Simulation summary

Mg$_2$NbPd$_3$ [No. 123] was studied in hybrid DFT (HSE06) (remark: doubtful: it includes the strain energy of another functional's geometry), where its enthalpy of formation equals -0.7 eV atom⁻¹. Na$_2$Li$_2$ZrS$_3$O [No. 8] was studied in AM05 (remark: doubtful: it includes the strain energy of another functional's geometry), where its enthalpy of formation equals -1.6 eV atom⁻¹.